* AgPtH2Cl8 in C2/m: r2SCAN+rVV10 effective mass of electrons 2.60 mₑ